DFT results

At the r²SCAN level, S solute at the Σ5(310)[001] STGB in fcc Cu (areal solute density 1/0.81 nm⁻²) (remark: this method missed its lab check) shows a segregation energy from a substitutional site in bulk Cu (negative if bound) (most stable site) of -1.03 eV.